We ran BEEF-vdW on the neutral Pd vacancy (site 3 of 4) in intermetallic VPd9Zn2 (P4/mmm) (supercell size: 48 atoms, reference: pure elements) (remark: doubtful: it includes the strain energy of another functional's geometry) and found that its defect formation energy is 0.97 eV.

We ran optB86b-vdW on the neutral B interstitial in intermetallic Pt2NiCu9 (Cmmm) (supercell size: 24 atoms, reference: pure elements) (remark: doubtful: it includes the strain energy of another functional's geometry) and found that its defect formation energy is 0.51 eV.

We ran hybrid DFT (HSE06) on a neutral P interstitial in InGa6P7 (indium gallium phosphide) (Imm2) (supercell size: 28 atoms, reference: pure elements) (remark: doubtful: it includes the strain energy of another functional's geometry) and found that its defect formation energy is 3.73 eV.

We ran PET-OMat-S (machine-learned potential) on the neutral Ge vacancy (next to 3 Ni and 6 Ti) in TiNiGe (titanium nickel germanide) (P31m) (supercell size: 27 atoms, reference: pure elements) and found that its defect formation energy is 2.98 eV.

We ran PET-OMat-S (machine-learned potential) on a neutral Al-on-P antisite defect (site 1 of 5) in In4Al2NP5 (Pm) (supercell size: 24 atoms, reference: pure elements) and found that its defect formation energy is 3.30 eV.

We ran MACE-MPA-0 (machine-learned potential) on a neutral Pb-on-Te antisite defect (site 2 of 3) in Pb7SeTe6 (I4/mmm) (supercell size: 28 atoms, reference: pure elements) and found that its defect formation energy is 1.59 eV.

When a neutral Zn vacancy (4-fold site) in La2AgZn3Ga4 (P-4m2) (30-atom cell, from the pure elements) is calculated with r2SCAN+SOC (remark: doubtful: it includes the strain energy of another functional's geometry), the defect formation energy is 1.76 eV.

We ran DFT (LDA) on a neutral Cu-on-Te antisite (next to 2 Co and 2 Cu) in Co3Cu3Te8 (R-3m) (28-atom cell, from the pure elements) (remark: doubtful: it includes the strain energy of another functional's geometry) and found that its defect formation energy is 2.32 eV.

When the neutral S vacancy (site 1 of 5) in Mo3ReS5Se3 (Cm) (supercell size: 24 atoms, reference: pure elements) is calculated with r2SCAN+rVV10 (remark: doubtful: the cells may differ in a second way, such as a distortion that only some of them made, so their differences needn't come from the stated change), the defect formation energy is 3.43 eV.

When the neutral N interstitial in Ni3Sb (nickel antimonide) (Pm-3n) (32-atom cell, Ni-rich growth conditions) is calculated with DFT (r2SCAN), the defect formation energy is 1.54 eV.

When the neutral Yb vacancy in ytterbium oxysulfide (P-3m1) (supercell size: 30 atoms, reference: pure elements) is calculated with DFT (r2SCAN) (remark: doubtful), the defect formation energy is 10.78 eV.

We ran DFT (r2SCAN) on the neutral N interstitial in Pt5CuP (platinum copper phosphide) (P4/mmm) (supercell size: 28 atoms, reference: pure elements) and found that its defect formation energy is 2.10 eV.